Ta3HfCN3 [Amm2]; r²SCAN; density of states N(E) averaged over approximately EF ± 0.2 eV 0.280 states/eV per atom
ZrTiNbN3 [P312]; HISS; calculated electronic band gap 0.00 eV